Calculated properties

| crystal | symmetry | method | λep |
|---|---|---|---|
| Ba3Au | Immm | linear response in PBEsol | 0.29 |